DFT results

With HSE06 hybrid DFT, we obtain for interstitial N in hexagonal cadmium(II) sulfide a shortest N–S bond length, q = +2 of 1.68 Å, a shortest N–S bond length, q = +1 of 1.57 Å, a shortest N–S bond length, q = 0 of 1.65 Å and a shortest N–S bond length, q = -1 of 1.73 Å. With DD-RSH-CAM, we obtain for N at the S position in 1T-hafnium disulphide in P-3m1, No. 164 a shortest N–S bond length, q = +1 of 1.85 Å and a displacement of N from the lattice site in charge state +1 of 1.39 Å.